According to PBEsol, the band of the bend of OH bonded to three Al (the lower in wavenumber of 2 such; one mode per cell) on amorphous Al₂O₃ with 7.2 OH/nm² (cell area 1.1 nm²) (remark: not checked against measurements; one small patch, and a learned potential made the glass) has an out-of-plane IR intensity per cell of 11 km/mol.
At the PBEsol level, the band of the scissor of NH2 bonded to Al and N (one mode per cell) at the reacting site after the step N2H4(g) → N2H3* + H* (at two bonded surface atoms (bare Al and bare N)) on clean AlN(10-10) (cell area 1.2 nm²) (remark: not checked against measurements; the product may have lower forms) shows an out-of-plane IR intensity per cell of 9.4 km/mol.